PBE0-D3(BJ)/SMD//B3LYP-D4 with no outer waters predicts that the aqueous equilibrium [Sn(C2H9N2)(OH)(H2O)3]²⁺ + C2H8N2 ⇌ [Sn(C2H8N2)(C2H9N2)(OH)]²⁺ + 3 H2O (ligand, in any protonation state: ethylenediamine) (remark: the same calculation in ωB97M-V/SMD missed its lab check; the method's mean absolute error on like measurements is 10.0 log units) has a lg K for complex formation at 25 °C of 12.0.
HSE06 on r²SCAN geometries predicts that an O atom (bonded to 2 In, 1 Ga and 1 Zn; 2.88 Å from the defect) at an O vacancy (charge +2; the missing O was bonded to 3 In and 1 Zn; nearest metals Zn at 2.1 Å, In at 2.3 Å, In at 2.4 Å, In at 2.6 Å and Ga at 3.8 Å) in amorphous In-Ga-Zn oxide (In:Ga:Zn = 3:1:1) (remark: such values missed their lab check; a learned potential made the glass) has a ¹⁷O quadrupole coupling C_Q (eQV_zz/h) of 3.53 MHz.
optB88-vdW//rev-vdW-DF2 gives the Al(C2H5)3* → Al(C2H5)2* + C2H5* step on Al-terminated Al3Ta(110) already holding 7.2 CH3* per nm² (surface cell area 1.4 nm²) (remark: the same calculation in rev-vdW-DF2 missed its lab check on clean surfaces' barriers; the layer has a lower arrangement that the search missed; only an estimate, as no saddle converged; it binds differently on the clean surface; the clean surface's value is doubtful) a coverage-induced shift of the transition-state energy from its clean-surface value, both relative to the gas phase of 2.31 eV.
TASK predicts that N_O-F complex near the a-Al2O3/a-InGaZnO4 interface (a-InGaZnO4 side of interface 1, d = 2.5 Å) (remark: one site in one model; a metastable level in HSE06; includes a wider rearrangement of the stack; the same calculation in HSE06 missed its lab check) has a +2/+1 trap level above the valence band edge of amorphous InGaZnO4 of 1.13 eV.
HISS gives V_In with 2 added H near the a-HfO2/a-In2O3 interface (a-In2O3 side of interface 1, d = 3.0 Å) (remark: one site in one model; shallow levels aren't counted; includes a wider rearrangement of the stack) a most stable defect charge state with the Fermi energy at the amorphous In2O3 valence-band edge of 5 e and a stable charge q with the Fermi energy at the amorphous In2O3 conduction-band edge of -1 e.
RPBE//rev-vdW-DF2 predicts that SiH2I2(ads) → SiH2I(ads) + I(ads) on acac-precovered (1.9 nm⁻²) Ni/Si-terminated NiSi(111) (1.54 nm² cell, acac: acetylacetonate) (remark: no saddle was found on the path) has a ΔE from the separately adsorbed products to the top of the proposed path of 1.34 eV.
DD-RSH-CAM predicts that Be on Zn's site in Zn2SnO4 (space group P4122) (on the 4a site with 6 O neighbours at a mean 2.13 Å) (remark: the host's gap may be too wide) has a transition level ε(+/0) measured from the VBM of 1.78 eV and a transition level ε(+/0) measured down from the CBM of 2.99 eV.
DFT-PBEsol predicts that the band of the bend of CH bonded to two C and Ir (mixed with the C-C stretch of CH bonded to two C and Ir; skeletal bend at CH bonded to two C and Ir; the 5th highest in wavenumber of 6 such; one mode per cell) at the reacting site after the step Pt(MeCp)Me3 → Pt(MeCp)Me2* + Me* on clean (111) surface of iridium (cell area 1.0 nm²) (remark: not checked against measurements; other bonds also changed, which the equation doesn't show; the product may have lower forms) has an integrated IR absorption intensity per cell, polarised along the surface normal of 0.2 km/mol.
harmonic transition-state theory on RPBE//rev-vdW-DF2 predicts that the reaction Ru(dmbd)* → Ru(CH3C(CH)C(CH2)CH3)* + H* on Ru/Si-terminated CsCl-type RuSi(110) precovered with 14.4 Si per nm² (0.97 nm² cell, dmbd: 2,3-dimethylbutadiene) (remark: the barrier may be too high, as the path starts above the reactants' lowest state; the surface itself rearranges; the layer rearranges into a higher form than its reference, and a lower one may exist; the barrier may be too low, as DFT didn't follow the whole path) has a log10 of the forward rate constant in s⁻¹ at 200 °C of -7.3, a log10 of the forward rate constant in s⁻¹ at 300 °C of -3.8 and a log10 of the forward rate constant in s⁻¹ at 400 °C of -1.3.
DFT-HSE06 predicts that Pb on Al's site in α-Al2O3 (space group R-3c) (in its lowest form at each charge) (remark: not checked against measurements) has a defect relaxation volume for q = 0 of 15.4 Å3.
r²SCAN on HSE06 geometries predicts that the C_N–V_B pair in c-boron nitride (charge 0, spin 1, about C3v symmetry, nucleus: B with 4 N at 1.53 to 1.58 Å, 1.53 Å from the atom with the most spin, mean of 6 alike) (remark: the sign means little, as η is near 1) has a boron-11 quadrupole coupling constant (QCC) of 0.33 MHz.
PBEsol on HSE06 geometries gives La on Hf's site next to Zr on Hf's site in monoclinic HfO2 (space group P21/c) (charge +1, spin 1, about C1 symmetry, nucleus: La with 7 O at 2.31 to 2.42 Å, part of the defect, 2.34 Å from the atom with the most spin) (remark: the isotropic part lacks core polarization) an isotropic hyperfine constant a_iso of ¹³⁹La of 67.8 MHz and an anisotropic HF constant b of ¹³⁹La (defined by A∥ = a + 2b) of -20.6 MHz.
DFT-r2SCAN gives a Ni_Al center in rhombohedral lanthanum aluminum oxide (space group R-3c) (spin magnetic moments of 0 and 1 μB in charge states +1 and 0, respectively) (remark: this method missed its lab check) a transition level ε(+/0) measured from the VBM of 1.07 eV and a transition level ε(+/0) measured down from the CBM of 3.32 eV.
PBEsol on r²SCAN+rVV10 geometries predicts that a polar Pca2_1 Hf0.5Zr0.5O2(001) slab between two TaC(110) electrodes held at the same potential (8-cation-layer ordered-alloy film, NaCl-type TaC coherently strained to it, single domain, atomically abrupt interfaces, cubic fluorite as the polarization reference) (remark: the same calculation in r2SCAN+rVV10 missed its lab check; includes any change in the interface's bonding) has an electron barrier with polarization pointing away from the electrode minus that with it pointing toward the electrode of 1.13 eV.
r²SCAN-D4/SMD//B3LYP-D4 with no outer waters gives the aqueous conversion of [Ce(C3H2O4)2(H2O)4]⁻ (square antiprismatic, doublet, ligand bound by 4 carboxyl O) to [Ce(C3H2O4)2(H2O)4]⁻ (capped octahedral, doublet, ligand bound by 3 carboxyl O) (ligand, in any protonation state: malonate) (remark: not checked against measurements; Ce's f orbital was held fixed, which can move it by several kJ/mol) a change in standard Gibbs free energy at 25 °C of 15.3 kJ mol⁻¹.
HSE06 ΔSCF gives an O atom (bonded to 3 Al at 1.79 to 1.86 Å; 2.5 Å from the defect's centre; 4.6 Å into the amorphous Al2O3 from the interface) at an O vacancy (charge 0; 3.3 Å into the amorphous Al2O3 from the interface) in a stack of a-Al2O3/a-In3GaZn2O8 stack (remark: atoms' shifts narrowly missed their lab check; one small model of the interface) an O 1s CLS vs. mean BE inside defect-free a-Al2O3 of -0.50 eV.
DFT-HSE06 gives Al on Si's site with added H near the interface of nitrided SiO2 on the polar faces of 4H-SiC (depth 0.5 Å into 4H-SiC measured from interface 1, the (0001) Si face of 4H-SiC facing nitrided SiO2) (remark: one site in one model; not checked against measurements) a binding energy (positive if bound) relative to interstitial H 4.9 Å into the 4H-SiC, Fermi level at the CBM of 4H-SiC of 1.99 eV.
r²SCAN+rVV10 gives the band of the Si-O stretch of OH bonded to Hf and Si (one mode per cell) at the reacting site after the step O-HfI3* + H2O → O-HfI2(OH)* + HI (earlier: HfI4 binds at O-H and loses I as HI) on Q³ α-cristobalite SiO2(101) surface (4.9 SiOH nm⁻²) (cell area 1.6 nm²) (remark: the product may have lower forms) a bond length averaged over the stretching bonds of 1.681 Å and a Cartesian interatomic force constant along the bond of 17.9 eV/Å².
HSE06 on r²SCAN geometries predicts that an In atom (bonded to 5 O; to 6 O without the defect; 2.42 Å from the defect) at an O vacancy (charge 0; the missing O was bonded to 3 In and 1 Ga; nearest metals Ga at 1.5 Å, In at 2.0 Å, In at 2.4 Å, In at 2.5 Å and Ga at 3.5 Å) in amorphous InGaO_x (In/Ga = 1/1) (remark: such values missed their lab check, which had only other elements; a learned potential made the glass) has a quadrupole coupling constant C_Q of ¹¹⁵In of 201 MHz.
binary-encounter-Bethe (BEB) theory on G0W0 levels//ωB97X-D3(BJ) predicts that gaseous HfF3(NMe2) (name: (dimethylamido)trifluorohafnium) (remark: not checked against measurements) has a Maxwell-averaged electron ionisation rate coefficient ⟨σv⟩ at T_e = 2 eV of 2.2e-16 m³/s, a Maxwell-averaged electron ionisation rate coefficient ⟨σv⟩ at T_e = 3 eV of 1.9e-15 m³/s, a Maxwell-averaged electron ionisation rate coefficient ⟨σv⟩ at T_e = 5 eV of 1.4e-14 m³/s and a Maxwell-averaged electron ionisation rate coefficient ⟨σv⟩ at T_e = 10 eV of 8.6e-14 m³/s.
r²SCAN+rVV10 gives a W vacancy near the amorphous HfO2/monolayer WSe2 interface (3.2 Å into the monolayer WSe2 from interface 1, at a site bonded to 6 Se, Fermi level at the VBM of monolayer WSe2, against bcc W) (remark: one site in one model; the carrier is trapped on other atoms nearby; not converged with the cell's size; not checked against measurements) an E_f (q = -3) of 7.01 eV.
LAK on r²SCAN geometries gives an O atom (bonded to 2 In and 1 Ga; 2.82 Å from the defect) at interstitial H (charge +1; as a hydroxyl; nearest metals Ga at 2.5 Å, In at 2.6 Å, In at 2.7 Å, Ga at 2.9 Å and Zn at 3.0 Å) in amorphous In-Ga-Zn oxide (In:Ga:Zn = 1:1:2) (remark: such values missed their lab check; a learned potential made the glass) a ¹⁷O quadrupole coupling C_Q (eQV_zz/h) of 4.94 MHz.
DFT-r2SCAN predicts that a Zn atom (bonded to 4 O; to 5 O without the defect; 3.02 Å from the defect) at interstitial H (charge -1; as a hydroxyl; nearest metals Zn at 2.4 Å, Zn at 2.4 Å, Ga at 2.8 Å, In at 2.9 Å and Ga at 3.0 Å) in amorphous In-Ga-Zn oxide (In:Ga:Zn = 2:1:1) (remark: such values missed their lab check; a learned potential made the glass; it may ionize in a larger cell; metals trap two of the electrons, and in HSE06 such forms are almost never as stable as charge +1) has a C_Q(⁶⁷Zn) of -19.2 MHz and a η (EFG) of 0.11.
r²SCAN on r²SCAN+rVV10 geometries predicts that a C atom (bonded to 2 O and C) of intact adsorbed EtCOOH on bare Co(0001) (coverage 1.19 per nm²) has a Bader atomic charge q(C) in the electronic ground state of 1.53 e, a q_Bader(C) with the core hole (hole charge included) of 0.32 e, a spin magnetic moment localised on the carbon site in the ground state (GS) of -0.02 Bohr magnetons, an on-site spin magnetic moment μ_s of C (XPS final state, with core hole) of 0.34 Bohr magnetons and a number of electrons gained by the adsorbate on core-hole formation from Bader analysis, which overestimates the charge transfer of 1.03.